Compound; System; Theory; Remark; ΔE_B(In 3d) with respect to the pristine-film In average [eV]
low-density amorphous structure of InGaZnO4 at 4.75 grams per cubic centimetre; "In atom (with a share of the trapped electrons; neighbours O at 2.15 and 2.28 Å; nearest metal In at 3.42 Å; 3.87 Å from the defect) at an O vacancy holding one H (charge -1; as H on metal; the missing O was bonded to 1 Ga and 2 Zn; nearest metals Ga at 1.8 Å, Zn at 2.3 Å, Zn at 2.7 Å, In at 3.1 Å and Ga at 3.8 Å)"; HSE06 ΔSCF on r2SCAN geometries; "not checked against measurements; a learned potential made the glass; metals trap two of the electrons, and in HSE06 such forms are almost never as stable as charge +1; without the cell's charged background, about 0.2 eV higher per unit of positive charge"; -0.33